DFT results

We ran DFT-r2SCAN on La5Si3 (I4/mcm) and found that its incompressibility is 54 GPa. We ran DFT-r2SCAN on C3 Cr1 Sc2 (Pbam, no. 55) and found that its incompressibility is 178 GPa. When Co1 Cu1 Fe2 (I4/mmm, no. 139) is calculated with DFT-r2SCAN, the incompressibility is 180 GPa. When Ag8 Na3 Rb1 (P3m1, no. 156) is calculated with DFT-r2SCAN, the incompressibility is 46 GPa. We ran DFT-r2SCAN on B2 Fe5 Ni3 Y2 (P6mm, no. 183) and found that its incompressibility is 152 GPa. When Al3 Ga1 O6 (P-1, no. 2) is calculated with r2SCAN+rVV10, the incompressibility is 202 GPa. We ran DFT-r2SCAN on Hf1 Nd1 O6 Sb1 (P312, no. 149) and found that its incompressibility is 147 GPa. When In1 P1 Si1 (Imm2, no. 44) is calculated with r2SCAN+rVV10, the incompressibility is 77 GPa.